{"formula": "α-Al2O3", "sg": "R-3c", "case": "H on O's site, charge -1, H relaxed off the site, like an interstitial beside a vacancy", "xc": "DFT-r2SCAN", "interatomic distance between H and the 4th nearest of the aluminum atoms neighboring it or its starting position [Å]": 2.60, "stretching constant k(H–Al) for the 4th nearest Al among atoms neighboring H or its starting site [eV/Å²]": -0.1, "interatomic distance between H and the 5th nearest of the aluminum atoms neighboring it or its starting position [Å]": 3.46, "stretching constant k(H–Al) for the 5th nearest Al among atoms neighboring H or its starting site [eV/Å²]": -0.6}